Calculated properties

| Crystal | Symmetry | Case | Method | Remark | log₁₀ ceq (dissolved P atoms per host atom, T = 100 °C) | log₁₀ ceq (dissolved P atoms per host atom, T = 400 °C) | log₁₀ ceq (dissolved P atoms per host atom, T = 800 °C) |
|---|---|---|---|---|---|---|---|
| cubic NiAl | #221 | P in an interstitial position, at 1 bar P2, assuming no compound formation | PBEsol on rescaled r²SCAN geometries | not checked against measurements | -41.0 | -24.4 | -16.7 |
| Cu | Fm-3m | P trapped at a vacancy, vacancies in equilibrium, under 1 bar each of PH3 and H2, if no compound forms | r²SCAN+rVV10 on rescaled r²SCAN geometries | not checked against measurements; beyond the dilute limit, so only a formal value | 4.0 | 2.9 | 2.5 |